Computed values

## α-quartz SiO2 in P3_221, pair made of F at an interstitial site and S incorporated on the O sublattice, lowest-energy configuration for each charge state
HSE06 results
remark: it may have changed its form; not checked against measurements
change in formation energy at +2% biaxial strain in the (001) plane (charge -1, Fermi level at the valence band top): -329 meV

## gaseous InMe(iBu), name: isobutyl(methyl)indium
binary-encounter-Bethe (BEB) theory on G0W0 levels//ωB97X-D3(BJ) results
remark: this method missed its lab check
peak total electron-impact ionization cross section: 20.4 Å²

## Ga:ZrO2 in the antipolar Pbca phase, 6.25 cation% Ga, with compensating V_O on 1.56% of O sites, lattice-matched to the polar phase's (001) plane under -1% biaxial strain, own minimum-energy orientation, cation disorder from a single Zr30Ga2O63 SQS
LDA results
remark: not checked against measurements
shortest edge of the pseudocubic cell: 4.957 Å
middle edge of the pseudocubic cell: 5.057 Å
longest edge of the pseudocubic cell: 5.145 Å

## Hf0.5Zr0.5O2 (monoclinic, P21/c), lattice-matched to the polar phase's (101) plane under -3% biaxial strain, own minimum-energy orientation, cation disorder from a single Hf16Zr16O64 SQS
r2SCAN+rVV10 results
remark: not checked against measurements; the monoclinic phase is strongly distorted
energy relative to the polar Pca21 film: -5.2 meV per formula unit

## single manganese adatom at the B-type step edge, with its triangular microfacet, on silver (111)
r2SCAN+rVV10 results
remark: this method missed its lab check on metal adatoms
adsorption energy at the step's foot, from the free atom (negative if bound): -2.794 eV

## Sn substituting for one Mo atom at a depth of 4.6 Å in Si-terminated hexagonal MoSi2(10-11)
rev-vdW-DF2 results
remark: this method missed its lab check on pure metals
substitution energy (Sn taken from solid α-Sn, Mo returned to solid Mo): 5.13 eV

## reaction Ru(cymene)(chd)* → Ru(cymene)* + chd* on Ru(0001) precovered with 5.7 CO per nm², 1.59 nm² cell, chd: 1,3-cyclohexadiene, cymene: p-cymene
harmonic transition-state theory on rev-vdW-DF2 results
remark: this method missed its lab check on clean surfaces' barriers; the barrier may be too high, as the path starts above the reactants' lowest state; the path may rise further; only an estimate, as no saddle converged; may be too fast, as any rise to the separated fragments isn't counted
log10 of the forward rate constant in s⁻¹ (200 °C): -2.9
log10 of the forward rate constant in s⁻¹ (300 °C): 0.0
log10 of the forward rate constant in s⁻¹ (400 °C): 2.0

## interstitial H near the interface of nitrided SiO2 on Si0.75Ge0.25(110) strained to Si, 0.5 Å into the amorphous SiO2 from interface 1, bonded to 1 N at charge +1, bonded to 1 Si at charge -1, Fermi level at the VBM of Si0.75Ge0.25, against H2 molecules
HISS results
remark: one site in one model; the H stays a proton, with its electrons on the stack's own atoms; not checked against measurements
formation energy (charge 0): 1.27 eV

## amorphous indium gallium zinc oxide with an atomic ratio of In:Ga:Zn = 2:1:3, O atom (bonded to 1 In, 1 Ga and 2 Zn at 1.89 to 2.28 Å), pristine, quenched model 4
r²SCAN results
remark: such values missed their lab check; a learned potential made the glass; the sign means little, as η is near 1
quadrupole coupling C_Q of ¹⁷O: 2.23 MHz
field-gradient asymmetry η: 1

## fluorinated m-HfO2(-111), F areal density 18.3 × 10¹⁴ cm⁻², reaction Hf* + 4 F* + DME(g) → Hf vacancy + HfF4(DME)(g) (DME = 1,2-dimethoxyethane) at a top Hf atom (originally bonded to 6 F; already out on the surface, 6.3 Å from its lattice site), for a reconstructed variant of the surface, lateral cell area 1.31 nm²
r2SCAN+rVV10 results
remark: not checked against measurements; the surface has many rebuilt forms, and lower ones may exist; the surface is metastable, as it has a lower form
overall reaction energy per atom removed: 1.08 eV

## pristine (-111) facet of m-HfO2, Zr atom (in C6H18N3Zr; bonded to 3 N, and to 3 O of the surface) of the adsorbed product of the step Zr(NMe2)4 → Zr(NMe2)3* + NMe2*, surface coverage 0.76 nm⁻²
PBEsol ΔSCF on r2SCAN+rVV10 geometries results
remark: its lab check passed, but had no case like this; its calibration, in a metal, may not carry over; the product may have lower forms; less sure for a transition metal in a compound
core-level Zr 3d5/2 binding energy (from the vacuum level of the adsorbate-free surface, calibrated to one measured line): 186.00 eV

## the reaction CH2CH* + O* → C2H2* + OH* on Ir(100)
rev-vdW-DF2 results
remark: not checked against measurements
reaction energy (each species adsorbed separately): -0.79 eV

## SiHCl3 adsorbate on the (110) face of fluorinated rutile TiO2, 5.2 terminal F/nm² and 5.2 bridging F/nm², coverage 0.87 per nm², reacted: split into SiCl3 (on O) and H (on O), 1 Si-H bond opened
rev-vdW-DF2//r2SCAN+rVV10 results
remark: not checked against measurements; electrons probably enter the slab's conduction band, so it's sensitive to the cell and method; depends on the slab's thickness; the surface is metastable, as it has a lower form; other products may be lower
reactive adsorption energy from the gas (negative if exothermic): -1.69 eV

## Ru(CH3C(O)CHC(CH2)O)(acac)2 adsorbed on Al/Ru-terminated RuAl(110), acac: acetylacetonate
RPBE//rev-vdW-DF2 results
remark: the same calculation in rev-vdW-DF2 missed its lab check
formation energy (against Ru(s), CH4(g), H2O(g) and H2(g)): 20.31 eV

## amorphous ternary oxide containing indium and gallium in a mole ratio of 2 to 1, Ga atom (bonded to 5 O; 3.50 Å from the defect) at interstitial H (charge +1; as a hydroxyl; nearest metals In at 2.3 Å, In at 2.6 Å, In at 2.7 Å, In at 2.7 Å and Ga at 3.0 Å)
LAK on r2SCAN geometries results
remark: such values missed their lab check; a learned potential made the glass
quadrupole coupling C_Q of ⁷¹Ga: 9.1 MHz

## amorphous ternary oxide containing gallium and zinc in a mole ratio of 1 to 1, O atom (neighbours Ga at 1.88 Å (which has 4 O), Ga at 1.89 Å (4 O), Zn at 1.92 Å (4 O)), melt-quench model no. 6, without defects, 1 eV smearing, energy calibration from the experimental ZnO peak position
r2SCAN with a full core hole results
remark: such values missed their lab check; a learned potential made the glass
onset of the O K-edge absorption (where the cross-section reaches 0.25 Mb): 532.85 eV
centroid of the O K-edge absorption (over 528 to 548 eV): 538.83 eV
peak energy of the O K-edge absorption (1st of 3 peaks): 534.6 eV
peak energy of the O K-edge absorption (2nd of 3 peaks): 537.6 eV
peak energy of the O K-edge absorption (3rd of 3 peaks): 540.9 eV